Within HSE06-D3(BJ)//r2SCAN+rVV10, the reaction [C5HF6O2]* + Ru(tmm)(CO)3 → [C5HF6O2]Ru(tmm)(CO)2* + CO (Ru(tmm)(CO)3 = tricarbonyl(trimethylenemethane)ruthenium) at a full inhibitor layer of hexafluoroacetylacetone (enol) (bound by Hhfac + NH2* → C5HO2F6* + NH3; 1.7 per nm²) on amorphous Si3N4 with 4.3 NH2 and 4.3 NH per nm² (1.16 nm² cell) (remark: not checked against measurements; its edge-sharing tetrahedra may be unusually reactive; one patch of a glass that a learned potential made; the slab has a lower form) is found to have a transition-state level, with the zero of energy at the separated reactants of 1.76 eV, an activation barrier from the adsorbed state of 2.21 eV, a ΔE$_{rxn}$ (separated reactants → adsorbed products) of 1.45 eV and a ΔE, separated reactants → separated products of 1.45 eV.

The reaction [C2F3O2]* + Mo(CO)6 → [C2F3O2]Mo(CO)5* + CO at a full inhibitor layer of CF3COOH (bound by CF3COOH + OH* → C2O2F3* + H2O; 3.4 per nm²) on amorphous SiO$_2$ surface bearing 4.1 OH groups per nm² (1.45 nm² cell) was studied in r2SCAN+rVV10 (remark: not checked against measurements; an unconfirmed saddle; one patch of a glass that a learned potential made; the slab has a lower form), where its transition-state level, with the zero of energy at the separated reactants equals 0.80 eV and its activation barrier from the adsorbed state equals 1.42 eV.

The reaction [CH3O3S]* + HfCp(NMe2)3 → NMe2* + [CH3O3S]Hf(C5H5)(NMe2)2* (HfCp(NMe2)3 = (cyclopentadienyl)tris(dimethylamido)hafnium) at a full inhibitor layer of methanesulfonic acid (bound by MeSO3H → CH3SO3* + ½ H2; 6.1 per nm²) on clean W(110) surface (1.48 nm² cell) was studied in rev-vdW-DF2//r2SCAN+rVV10 (remark: not checked against measurements; from a constrained structure, not a true saddle), where its transition-state level, with the zero of energy at the separated reactants equals 8.77 eV and its activation barrier from the adsorbed state equals 9.50 eV.

Within HSE06-D3(BJ)//r2SCAN+rVV10, the reaction [C4H9O3P]H* + MoOCl4 → [C4H9O3P]MoOCl3* + HCl at a full inhibitor layer of butylphosphonic acid (bound by BuPO3H2 + OH* → PC4H10O3* + H2O; 5.4 per nm²), less one molecule per cell, on amorphous Al$_2$O$_3$ surface bearing 7.2 OH groups per nm² (1.11 nm² cell) (remark: not checked against measurements; one patch of a glass that a learned potential made; the reference layer relaxed to a lower form; the slab has a lower form) is found to have a transition-state level, with the zero of energy at the separated reactants of 0.33 eV and an activation barrier from the adsorbed state of 1.37 eV.

Within RPBE//r2SCAN+rVV10, the reaction Mo(cht)(CO)3 → Mo(cht)(CO)2* + CO* (Mo(cht)(CO)3 = tricarbonyl(cycloheptatriene)molybdenum) on clean TiN(100) (1.16 nm² cell) (remark: r2SCAN+rVV10 missed its lab check on barriers) is found to have a transition-state level, with the zero of energy at the separated reactants of 1.39 eV.

Within rev-vdW-DF2//r2SCAN+rVV10, the reaction [C2H2N3]H* + Ru(EtCp)2 → [C2H2N3]Ru(EtCp)* + EtCpH (Ru(EtCp)2 = bis(ethylcyclopentadienyl)ruthenium) at a full inhibitor layer of 1,2,4-triazole (bound by triazole → C2H3N3*; 3.8 per nm²), less one molecule per cell, on clean Ru(0001) surface (1.57 nm² cell) (remark: not checked against measurements; an unconfirmed saddle) is found to have a transition-state level, with the zero of energy at the separated reactants of 1.68 eV and an activation barrier from the adsorbed state of 2.56 eV.

The reaction O-[C3H9Si]* + Hf(NMe2)4 → O-Hf(NMe2)3* + [C3H9Si]NMe2 (Hf(NMe2)4 = tetrakis(dimethylamido)hafnium) at a full inhibitor layer of (dimethylamino)trimethylsilane (bound by SiMe3(NMe2) + H* → SiC3H9* + C2H7N; 2.5 per nm²) on amorphous HfO$_2$ surface bearing 6.7 OH groups per nm² (1.19 nm² cell) was studied in r2SCAN+rVV10 (remark: not checked against measurements; an unconfirmed saddle; one patch of a glass that a learned potential made; other bonds change too), where its transition-state level, with the zero of energy at the separated reactants equals 0.87 eV and its activation barrier from the adsorbed state equals 1.80 eV.